{"compound": "LaNiAsO", "space_group": "P4/nmm", "system": "(102) facet", "method": "PET-MAD", "adsorption energy of intact H2 from a machine-learned potential, with geometries optimized by the same potential [eV]": -0.11}
{"compound": "FeB", "space_group": "Cmcm", "system": "(111) surface", "method": "PET-MAD", "adsorption energy of intact H2 from a machine-learned potential, with geometries optimized by the same potential [eV]": -0.65}
{"compound": "Cr2V3O12", "space_group": "Pbcn", "system": "(001) facet", "method": "PET-MAD", "adsorption energy of intact H2 from a machine-learned potential, with geometries optimized by the same potential [eV]": -0.05}
{"compound": "NiZn3", "space_group": "I4/mmm", "system": "(112) facet", "method": "PET-MAD", "adsorption energy of intact H2 from a machine-learned potential, with geometries optimized by the same potential [eV]": -0.32}